First-principles data

With DFT (r2SCAN), we obtain for CaPd6Sb4 (P-6m2) a unscreened plasma energy of free electrons of 3.97 eV, a least unscreened plasma energy over polarisations of 3.69 eV, a lowest plasmon of 15.09 eV, a plasmonic quality −ε1/ε2 at 633 nm of 0.44, a sunlight absorbed by an opaque piece of 40 % and a daylight through a 10 nm film of 39 %.
With DFT (r2SCAN), we obtain for Hf2TaSi2 (P4/mbm) a unscreened plasma energy of free electrons of 3.74 eV, a least unscreened plasma energy over polarisations of 3.48 eV, a lowest plasmon of 19.34 eV, a sunlight absorbed by an opaque piece of 47 %, a daylight through a 10 nm film of 28 % and a width of hyperbolic range of 0.00 eV.
With r2SCAN+rVV10, we obtain for Bi$_{2}$CLa$_{4}$ (I4/mmm) a unscreened plasma energy of free electrons of 2.85 eV, a least unscreened plasma energy over polarisations of 2.63 eV, a lowest plasmon of 11.07 eV, a sunlight absorbed by an opaque piece of 59 %, a daylight through a 10 nm film of 36 % and a width of hyperbolic range of 0.00 eV.
Calculations on RhSiY$_{2}$ (Amm2) with DFT (r2SCAN) yield a unscreened plasma energy of free electrons of 2.97 eV, a least unscreened plasma energy over polarisations of 2.12 eV, a lowest plasmon of 14.74 eV, a plasmonic quality −ε1/ε2 at 633 nm of 0.27, a sunlight absorbed by an opaque piece of 41 % and a daylight through a 10 nm film of 26 %.
Calculations on Al$_{2}$Au$_{3}$Cu$_{3}$ (Immm) with DFT (r2SCAN) yield a unscreened plasma energy of free electrons of 7.65 eV, a least unscreened plasma energy over polarisations of 6.99 eV, a lowest plasmon of 13.03 eV, a plasmonic quality −ε1/ε2 at 633 nm of 1.8, a sunlight absorbed by an opaque piece of 24 % and a daylight through a 10 nm film of 43 %.
Calculations on AlMnZr (Imma) with DFT (r2SCAN) yield a unscreened plasma energy of free electrons of 3.36 eV, a least unscreened plasma energy over polarisations of 2.91 eV, a lowest plasmon of 16.24 eV, a plasmonic quality −ε1/ε2 at 633 nm of 0.12, a sunlight absorbed by an opaque piece of 44 % and a daylight through a 10 nm film of 28 %.
Calculations on HfNiAs (P-6m2) with DFT (r2SCAN) yield a unscreened plasma energy of free electrons of 4.49 eV, a least unscreened plasma energy over polarisations of 4.23 eV, a lowest plasmon of 18.09 eV, an interband onset of 0.60 eV, a sunlight absorbed by an opaque piece of 52 % and a daylight through a 10 nm film of 28 %.
Calculations on VFe9Al2 (P4/mmm) with DFT (r2SCAN) yield a unscreened plasma energy of free electrons of 3.20 eV, a least unscreened plasma energy over polarisations of 2.71 eV, a lowest plasmon of 19.17 eV, a plasmonic quality −ε1/ε2 at 633 nm of 0.21, a sunlight absorbed by an opaque piece of 37 % and a daylight through a 10 nm film of 18 %.